DFT results

| Crystal | Symmetry | System | Functional | Remark | Result |
|---|---|---|---|---|---|
| TiI2O7 | Cmc21, #36 | neutral I_{i}, calculated in a cell of 40 atoms | TASK | doubtful | net magnetic moment of the simulation cell (spin only) 0.333 Bohr magnetons; largest atomic spin magnetic moment 0.193 Bohr magnetons |
| Y3Sc3In2N8 | P2/m | neutral In vacancy (site 2 of 2), 32-atom cell, from the pure elements | r²SCAN | - | E_form 6.1 eV |
| MoZnInF6 | P312, #149 | (11-20) slab, slab thickness = 11.0 Å | N12 | - | E_vac − E_VBM 4.4 eV |
| ordered Ba0.5Sr0.25Ca0.25Te | P2/m, #10 | - | r²SCAN | - | unit-cell edge length a 8.330 Å; lattice parameter b 4.809 Å; c 8.345 Å |
| MgAgAs-type TiPtGe | - | Cr_{Ti}, with 25% chromium | LDA | - | net magnetic moment of the simulation cell (spin only) 2 Bohr magnetons; largest atomic spin magnetic moment 2.424 Bohr magnetons |
| MgGe2O5 | C2/c, #15 | - | r²SCAN | - | effective mass of electrons 0.32 m0 |
| TaRhP | Pnma, #62 | (010) slab, slab thickness = 3.7 Å | rev-vdW-DF2 | - | electron work function 4.9 eV |
| CrGaB2O6 | R-3 | N substituting for O, 1 in 24 | EV93 | - | net magnetic moment of the simulation cell (spin only) 11 Bohr magnetons; largest atomic spin magnetic moment 2.858 Bohr magnetons |
| TaVCo | P4/nbm | - | LDA | doubtful: it includes the strain energy of another functional's geometry | formation enthalpy -0.2 eV per atom |
| ordered In0.125Al0.875P0.25As0.75 | Pm, #6 | neutral As_{i}, calculated in a cell of 32 atoms | r²SCAN | - | maximum change in position of a host atom 1.160 Å |
| Ti3ZnCN | P-3m1, #164 | Se_{C}, site fraction 1/8 | r²SCAN | - | density of states N(E) averaged over approximately E_F ± 0.4 eV 0.429 states/eV per atom |
| MnFeHfSi2 | I-4m2, #119 | (100) slab, slab thickness = 5.5 Å | r²SCAN | doubtful | electron work function 4.6 eV |
| BSe | R3m | sheet, 1 layer | r2SCAN+D3(BJ) | doubtful | effective mass of electrons 0.30 m0 |
| B2 CoSi | - | In_{Co}, with 12.5% indium | PBEsol+DMFT | - | maximum PM-phase persistent d-shell moment 0.193 Bohr magnetons; maximum equal-time d-shell moment 1.344 Bohr magnetons |
| Tl2CdMnF6 | Fm-3m, #225 | neutral Mn_{Tl}, calculated in a cell of 30 atoms | PBEsol | - | net magnetic moment of the simulation cell (spin only) 19 Bohr magnetons; largest atomic spin magnetic moment 4.479 Bohr magnetons |
| Cr3MoC2 | Fmm2, #42 | - | SevenNet-l3i5 (machine-learned potential) | - | atomic volume 10 Å3/atom |